Simulation summary

Crystal & Space group & Theory & Remark & Alloy formation enthalpy from the P2/m parent compounds SnSi$_3$O$_8$ and SnGe$_3$O$_8$ [meV atom⁻¹] \\
\hline
SnSi2GeO8 & Pm & PBE+D3(BJ) & doubtful: it includes the strain energy of another functional's geometry & 12.13 \\